First-principles data

According to DFT-LDA, ScGaO3 [P63/mmc] (+2.4% biaxial strain in (11-20), no Poisson relaxation) has a ΔE vs. the undeformed cell of 17.16 meV atom⁻¹ and a ⟨σ_∥⟩ (tension positive) of 10.10 GPa.

According to DFT (PBE), Li2BiAsF12 [P-1] (+1% uniaxial deformation along [001]) has a ΔE vs. the undeformed cell of -0.180 meV atom⁻¹ and a uniaxial tensile stress (negative in compression) of 0.227 GPa.

According to PBE+D3(BJ), ordered InP0.5As0.5 [P-4m2] (+2% uniaxial deformation along [100]) has a ΔE vs. the undeformed cell of 2.491 meV atom⁻¹ and a uniaxial tensile stress (negative in compression) of 1.453 GPa.

At the DFT (PBE) level, Cd2WMoO8 [P2] (+2.4% uniaxial strain along [001]) shows a ΔE vs. the undeformed cell of 3.169 meV atom⁻¹ and a uniaxial tensile stress (negative in compression) of 3.261 GPa.

At the PET-OMAD-S (machine-learned potential) level, MgCd2ZnTe4 [Cm] (+2% (001) biaxial strain) shows a ΔE vs. the undeformed cell of 4.144 meV atom⁻¹ and a ⟨σ_∥⟩ (tension positive) of 1.016 GPa.

At the rigid-ion Morse (force field) level, ScAlO3 (scandium aluminate) [R3c] (+3% (0001) biaxial strain) shows a ΔE vs. the undeformed cell of 25.75 meV atom⁻¹ and a ⟨σ_∥⟩ (tension positive) of 13.21 GPa.

At the PET-OMAD-S (machine-learned potential) level, WAlN2 [P3m1] (+1.2% (0001) biaxial strain) shows a ΔE vs. the undeformed cell of 6.256 meV atom⁻¹ and a ⟨σ_∥⟩ (tension positive) of 7.200 GPa.

According to DFT-LDA, cubic potassium tantalate (-3.6% (001) biaxial strain) has a ΔE vs. the undeformed cell of 64.42 meV atom⁻¹ and a ⟨σ_∥⟩ (tension positive) of -24.65 GPa.

According to PET-MAD-S 1.6 (machine-learned potential), SnGeSi4N8 [Pm] (+3% biaxial strain in (001), no Poisson relaxation) has a ΔE vs. the undeformed cell of 29.24 meV atom⁻¹ and a ⟨σ_∥⟩ (tension positive) of 13.14 GPa.

According to PET-OMat-S (machine-learned potential), WMo [Cmmm] (+2% biaxial strain in the (010) plane) has a ΔE vs. the undeformed cell of 17.37 meV atom⁻¹ and a ⟨σ_∥⟩ (tension positive) of 8.395 GPa.

At the DFT-LDA level, MnFe2Al [R-3m] (+2% biaxial strain in the (11-20) plane) (remark: doubtful) shows a ΔE vs. the undeformed cell of 12.82 meV atom⁻¹.

According to DFT (PBEsol), ordered Ge2.5Si0.5N4 [I-4] (-1% (001) biaxial strain) has a ΔE vs. the undeformed cell of 1.747 meV atom⁻¹ and a ⟨σ_∥⟩ (tension positive) of -2.539 GPa.

At the DFT (PBE) level, AlInGa4As6 [Cm] (+2.4% (001) biaxial strain) shows a ΔE vs. the undeformed cell of 11.52 meV atom⁻¹ and a ⟨σ_∥⟩ (tension positive) of 2.853 GPa.

At the DFT (PBEsol) level, YSc2AlN4 [Cm] (+2% (001) biaxial strain) shows a ΔE vs. the undeformed cell of 10.65 meV atom⁻¹ and a ⟨σ_∥⟩ (tension positive) of 7.312 GPa.

According to MACE-MPA-0+D3(BJ) (machine-learned potential), NaBH8O7 [P-1] (+1% biaxial strain in the (001) plane) has a ΔE vs. the undeformed cell of 0.232 meV atom⁻¹ and a ⟨σ_∥⟩ (tension positive) of 0.439 GPa.

According to DFT (PBEsol), a two-dimensional (2D) nanosheet of ordered HfSe0.75S1.25 (in-plane ε_xx = ε_yy = -2.4%) (remark: doubtful) has a ΔE vs. the undeformed cell of 15.11 meV atom⁻¹.

At the DFT (PBEsol) level, InAl2N3 [P3m1] (-3% uniaxial strain along [1-100], other dimensions held) shows a ΔE vs. the undeformed cell of 10.43 meV atom⁻¹ and a uniaxial tensile stress (negative in compression) of -9.109 GPa.

At the PW91 level, tetragonal TiRh (+1.2% (001) biaxial strain) (remark: doubtful) shows a ΔE vs. the undeformed cell of 2.611 meV atom⁻¹.

According to optB88-vdW, Li2WO4 (lithium tungstate) [Fd-3m] (+2.4% biaxial strain in (001), no Poisson relaxation) has a ΔE vs. the undeformed cell of 5.528 meV atom⁻¹ and a ⟨σ_∥⟩ (tension positive) of 3.071 GPa.

At the PET-MAD-S 1.6 (machine-learned potential) level, SnSe2O6 [Pa-3] (+0.75% uniaxial deformation along [001]) shows a ΔE vs. the undeformed cell of 0.091 meV atom⁻¹ and a uniaxial tensile stress (negative in compression) of 0.237 GPa.

According to MACE-MPA-0 (machine-learned potential), W3GeSi5 [Imm2] (shear strain of +1.5% between the [100] and [001] directions) has a ΔE vs. the undeformed cell of 1.677 meV atom⁻¹ and a shear stress component of 2.602 GPa.

At the SevenNet-l3i5 (machine-learned potential) level, Zr2TiVC4 [Pmmm] (uniaxial ε_[100] = +3%, ε_⊥ = 0) shows a ΔE vs. the undeformed cell of 13.45 meV atom⁻¹ and a uniaxial tensile stress (negative in compression) of 12.10 GPa.

According to PET-OMat-S (machine-learned potential), Mn3Co3Ga2N2 [Pmmm] (-1% biaxial strain in the (100) plane) has a ΔE vs. the undeformed cell of 2.412 meV atom⁻¹ and a ⟨σ_∥⟩ (tension positive) of -3.621 GPa.

According to SevenNet-0 (machine-learned potential), HfTi6N7 [C2/m] (-0.8% uniaxial deformation along [001]) has a ΔE vs. the undeformed cell of 0.447 meV atom⁻¹ and a uniaxial tensile stress (negative in compression) of -1.785 GPa.

At the CHGNet 0.3.0 (machine-learned potential) level, NbTi3O8 [C222] (shear strain of +3% between the [100] and [010] directions) shows a ΔE vs. the undeformed cell of 0.510 meV atom⁻¹ and a shear stress component of 0.466 GPa.

According to DFT (PBE), CuPt-type In0.5Ga0.5As (+2.4% (0001) biaxial strain) has a ΔE vs. the undeformed cell of 10.18 meV atom⁻¹ and a ⟨σ_∥⟩ (tension positive) of 2.506 GPa.

According to GFN1-xTB (tight binding), WS2 [P63/mmc] (+1.5% biaxial strain in the (0001) plane) has a ΔE vs. the undeformed cell of 5.540 meV atom⁻¹ and a ⟨σ_∥⟩ (tension positive) of 3.381 GPa.

According to DFT (PBE), rock-salt sodium bromide (+1.2% (001) biaxial strain) has a ΔE vs. the undeformed cell of 0.618 meV atom⁻¹ and a ⟨σ_∥⟩ (tension positive) of 0.499 GPa.

At the MACE-MPA-0 (machine-learned potential) level, BaCaTi2O6 [P4/mmm] (+3% biaxial strain in the (110) plane) shows a ΔE vs. the undeformed cell of 23.12 meV atom⁻¹ and a ⟨σ_∥⟩ (tension positive) of 9.402 GPa.

According to PET-MAD-S 1.6 (machine-learned potential), Hf2Zr3CN4 [R-3m] (+0.5% (0001) biaxial strain) has a ΔE vs. the undeformed cell of 0.738 meV atom⁻¹ and a ⟨σ_∥⟩ (tension positive) of 1.939 GPa.

According to PET-MAD-S 1.6 (machine-learned potential), rock-salt scandium nitride [Fm-3m] (-2.4% uniaxial deformation along [110]) has a ΔE vs. the undeformed cell of 8.698 meV atom⁻¹ and a uniaxial tensile stress (negative in compression) of -10.40 GPa.

According to DFT (PBE), CdZnO2 [P3m1] (+2% biaxial strain in the (0001) plane) has a ΔE vs. the undeformed cell of 4.643 meV atom⁻¹ and a ⟨σ_∥⟩ (tension positive) of 2.615 GPa.